First-principles data

At the DFT-r2SCAN level, the V_O–V_O center in magnesium oxide (in the q = 0 charge state) (remark: such values missed their lab check, which had only other elements; the frozen core may make Mg's shifts 10 to 20% too large) shows an initial-state E_B(defective) − E_B(pristine) for Mg 2p, averaged over 2 atoms 1.5 Å from the defect center of -0.05 eV, an initial-state E_B(defective) − E_B(pristine) for Mg 2p, averaged over 4 atoms 2.6 Å from the defect center of 0.03 eV and an initial-state E_B(defective) − E_B(pristine) for Mg 2p, averaged over 4 atoms 3.3 Å from the defect center of 0.00 eV.